{"compound": "ordered Ga0.5Al0.5N", "space_group": "P3m1, no. 156", "method": "GW (G₀W₀@PBE)", "calculated smallest direct gap [eV]": 4.284}
{"compound": "AlSc2N3", "space_group": "I4/mmm, no. 139", "method": "LDA", "remark": "doubtful: the gap is so narrow that the bands may be crossed or inverted", "calculated smallest direct gap [eV]": 0.207}